Calculated properties

adsorbate-free β-Ga2O3(010), surface Ga atom (bonded to 4 O; 0.7 Å below the adsorbate-free surface's top heavy atom) beside intact adsorbed MoF6, coverage 0.73 per nm²
functional: r2SCAN ΔSCF on r2SCAN+rVV10 geometries
remark: its lab check passed, but had no case like this; the surface is metastable, as it has a lower form; partly dissociated, with a bond stretched by over 18%; its calibration, in a metal, may not carry over; at best metastable, as a reacted form is lower; a bond of the surface opens
Ga 2p3/2 BE (vs. E_vac of the adsorbate-free surface, one-point calibration to experiment): 1123.61 eV